Simulation summary

Task: estimate the r2SCAN meta-GGA result for orthorhombic Au5Zn2Al intermetallic in Pbam.
Answer: field gradient Vzz (Zn) 1.68 ×10²¹ V/m², field gradient's asymmetry (Zn) 0.30, quadrupole coupling size (Zn) 4.95 MHz, highest NQR line (Zn) 1.46 MHz, field gradient Vzz (Al) 1.37 ×10²¹ V/m² and field gradient's asymmetry (Al) 0.02

Task: estimate the r2SCAN meta-GGA result for monoclinic BiKO12P4 in P21/c.
Answer: field gradient Vzz (K) -1.66 ×10²¹ V/m², field gradient's asymmetry (K) 0.71, quadrupole coupling size (K) 2.42 MHz, highest NQR line (K) 1.31 MHz, field gradient Vzz (Bi) -13.1 ×10²¹ V/m² and field gradient's asymmetry (Bi) 0.61

Q: What does r2SCAN+U give for orthorhombic Ca3Mn3O12SrTi in Amm2?
A: The field gradient Vzz (Sr) is 0.41 ×10²¹ V/m², the field gradient's asymmetry (Sr) is 0.94, the quadrupole coupling size (Sr) is 3.05 MHz, the highest NQR line (Sr) is 0.470 MHz, the field gradient Vzz (Ti) is -3.82 ×10²¹ V/m² and the field gradient's asymmetry (Ti) is 0.06.

Task: estimate the r2SCAN meta-GGA result for HfZr3Sn2 in P-4m2.
Answer: field gradient Vzz (Hf) -7.05 ×10²¹ V/m², field gradient's asymmetry (Hf) 0.07, quadrupole coupling size (Hf) 575 MHz, highest NQR line (Hf) 123 MHz, field gradient Vzz (Sn) -3.52 ×10²¹ V/m² and field gradient's asymmetry (Sn) 0.27

Task: estimate the r2SCAN+rVV10 result for LaGaTe2 in R-3m.
Answer: field gradient Vzz (La) 0.111 ×10²¹ V/m², field gradient's asymmetry (La) 0.00, quadrupole coupling size (La) 0.555 MHz, highest NQR line (La) 0.119 MHz, field gradient Vzz (Ga) 0.39 ×10²¹ V/m² and field gradient's asymmetry (Ga) 0.00

Task: estimate the r2SCAN+rVV10 result for orthorhombic FHNaO4PSn in Pnma.
Answer: field gradient Vzz (Na) -0.78 ×10²¹ V/m², field gradient's asymmetry (Na) 0.99, quadrupole coupling size (Na) 1.95 MHz, highest NQR line (Na) 1.12 MHz, field gradient Vzz (Sn) -27.6 ×10²¹ V/m² and field gradient's asymmetry (Sn) 0.03

Task: estimate the r2SCAN meta-GGA result for K5TcO6 in C2/m.
Answer: field gradient Vzz (Tc) -1.58 ×10²¹ V/m², field gradient's asymmetry (Tc) 0.27, quadrupole coupling size (Tc) 4.94 MHz and highest NQR line (Tc) 0.819 MHz

Q: What does r2SCAN meta-GGA give for trigonal Sr3Ga2TaO9 (strontium gallium tantalum oxide) in P-3m1?
A: The field gradient Vzz (Ga) is -0.25 ×10²¹ V/m², the field gradient's asymmetry (Ga) is 0.00, the quadrupole coupling size (Ga) is 1.05 MHz, the highest NQR line (Ga) is 0.523 MHz, the field gradient Vzz (Ta) is -1.33 ×10²¹ V/m² and the field gradient's asymmetry (Ta) is 0.00.

Q: What does r2SCAN meta-GGA give for K3AcNb2O8 in P-3m1?
A: The field gradient Vzz (Ac) is -27.2 ×10²¹ V/m², the field gradient's asymmetry (Ac) is 0.00, the field gradient Vzz (Nb) is -5.64 ×10²¹ V/m², the field gradient's asymmetry (Nb) is 0.00, the quadrupole coupling size (Nb) is 43.6 MHz and the highest NQR line (Nb) is 7.27 MHz.

Q: What does r2SCAN meta-GGA give for monoclinic Ti2V2C3 (titanium vanadium carbide) in C2/m?
A: The field gradient Vzz (Ti) is 3.27 ×10²¹ V/m², the field gradient's asymmetry (Ti) is 0.17, the quadrupole coupling size (Ti) is 19.6 MHz, the highest NQR line (Ti) is 4.18 MHz, the field gradient Vzz (V) is -6.35 ×10²¹ V/m² and the field gradient's asymmetry (V) is 0.52.

Task: estimate the r2SCAN+rVV10 result for BaAgZnSb2 in I-4m2.
Answer: field gradient Vzz (Zn) 0.21 ×10²¹ V/m², field gradient's asymmetry (Zn) 0.00, quadrupole coupling size (Zn) 0.606 MHz, highest NQR line (Zn) 0.182 MHz, field gradient Vzz (Sb) 15.6 ×10²¹ V/m² and field gradient's asymmetry (Sb) 0.56

Q: What does r2SCAN meta-GGA give for monoclinic CaRh2Bi2 intermetallic in P21/m?
A: The field gradient Vzz (Ca) is 2.26 ×10²¹ V/m², the field gradient's asymmetry (Ca) is 0.98, the quadrupole coupling size (Ca) is 2.23 MHz and the highest NQR line (Ca) is 0.428 MHz.

Q: What does r2SCAN meta-GGA give for orthorhombic ordered LaPd3As0.5P0.5 in Pmmn?
A: The field gradient Vzz (La) is 3.32 ×10²¹ V/m², the field gradient's asymmetry (La) is 0.38, the quadrupole coupling size (La) is 16.6 MHz, the highest NQR line (La) is 3.49 MHz, the field gradient Vzz (As) is 4.18 ×10²¹ V/m² and the field gradient's asymmetry (As) is 0.97.

Q: What does r2SCAN meta-GGA give for orthorhombic LiCdPaS4 (lithium cadmium protactinium sulfide) in Imma?
A: The field gradient Vzz (Pa) is 22.8 ×10²¹ V/m² and the field gradient's asymmetry (Pa) is 0.30.

Q: What does r2SCAN meta-GGA give for rhombohedral CHf2N in R-3m?
A: The field gradient Vzz (Hf) is 1.27 ×10²¹ V/m², the field gradient's asymmetry (Hf) is 0.00, the quadrupole coupling size (Hf) is 103 MHz, the highest NQR line (Hf) is 22.1 MHz, the field gradient Vzz (C) is 0.18 ×10²¹ V/m² and the field gradient's asymmetry (C) is 0.00.

Task: estimate the r2SCAN meta-GGA result for CuFeAlSe4 in P4122.
Answer: field gradient Vzz (Al) 0.18 ×10²¹ V/m², field gradient's asymmetry (Al) 0.99, quadrupole coupling size (Al) 0.653 MHz and highest NQR line (Al) 0.173 MHz